Computed values

r2SCAN+rVV10 gives nickel gallium fluoride (NiGaF7) [P-1] a theoretical VBM–CBM gap of 0.82 eV.

r2SCAN+rVV10 gives Cs3Nb9Sb7 [Amm2] a theoretical VBM–CBM gap of 0.00 eV.

HSE06 predicts that GeTeSe [I212121] has a theoretical VBM–CBM gap of 1.30 eV.

r2SCAN+rVV10 predicts that RbCu2TaTe2Se2 [Ama2] has a theoretical VBM–CBM gap of 1.54 eV.

HSE06 predicts that NaInGeSe4 [P21] has a theoretical VBM–CBM gap of 2.46 eV.

r2SCAN gives cadmium zinc beryllium selenide (CdZn4Be3Se8) [P1] a theoretical VBM–CBM gap of 2.47 eV.

r2SCAN+rVV10 gives In3SbSe3 [Pnma] a theoretical VBM–CBM gap of 0.80 eV.

PBE0 predicts that NiAl2GeO6 [R3] has a theoretical VBM–CBM gap of 6.29 eV.

r2SCANh predicts that AgIn8GaAl6O24 [Amm2] has a theoretical VBM–CBM gap of 1.69 eV.

r2SCAN+rVV10 gives Ag2PbAl2Sn3S8 [P21/c] a theoretical VBM–CBM gap of 1.53 eV.

HSE06 gives Pa(OH)5·H2O [Cm] a theoretical VBM–CBM gap of 5.01 eV.

HSE06 predicts that gallium lead tin antimonide (Ga15PbSnSb15) [R3m] has a theoretical VBM–CBM gap of 0.53 eV.

HSEsol gives GdHg16Be3PSe19 [P1] a theoretical VBM–CBM gap of 0.75 eV.

LDA gives niobium iridium boride (Nb3IrB4) [Pmmm] a theoretical VBM–CBM gap of 0.00 eV.

HSE06 gives epsilon-Bi2O3 a theoretical VBM–CBM gap of 3.20 eV. When Bi2O3 (tetragonal) is measured, the band gap is 2.78 eV.

HSE06 predicts that Hf5Ge3Si2O20 [I-4] has a theoretical VBM–CBM gap of 6.31 eV.

HSE06 with spin-orbit coupling predicts that bismuth tin selenide (Bi2Sn3Se6) [R-3m] has a theoretical VBM–CBM gap of 0.06 eV.

r2SCAN+rVV10 predicts that silver oxide (Ag2O3) [Fdd2] has a theoretical VBM–CBM gap of 0.71 eV.

HSE06 predicts that indium gallium oxide (In3GaO6) [R3] has a theoretical VBM–CBM gap of 3.01 eV.

r2SCAN+rVV10 gives Bi2OF4 [C2/c] a theoretical VBM–CBM gap of 4.87 eV.

HSE06 predicts that zirconium nickel tin antimonide (Zr7Ni8Sn4Sb4) [I-4m2] has a theoretical VBM–CBM gap of 0.72 eV.

r2SCAN gives Sc4Zr2Cu8Be12Zn3 [C2/m] a theoretical VBM–CBM gap of 0.00 eV.

HSE06 predicts that TlCa6La6Ga17O6S36 [P1] has a theoretical VBM–CBM gap of 3.47 eV.

G0W0 with spin-orbit coupling predicts that Ba2Y2Si2O9 [P21/c] has a theoretical VBM–CBM gap of 7.03 eV.